interstitial H near the interface of SiO2 on the polar faces of 4H-SiC (model 3), 5.0 Å into the 4H-SiC from interface 1, the Si face, (0001), of 4H-SiC against SiO2, bonded to 1 C + 1 Si at charge +1, bonded to 4 Si at charge -1
functional: HSE06 hybrid DFT
remark: one site in one model; a metastable level; its depth differs with its charge; this method missed its lab check
E(0/-1) − E_V in terms of the 4H-SiC valence band edge: 1.16 eV
0/-1 transition level below the CBM of 4H-SiC: 1.97 eV
E(0/-1) − E_V, with E_V of amorphous SiO2: 3.62 eV
CTL (0/-1) depth below the a-SiO2 CBM: 3.86 eV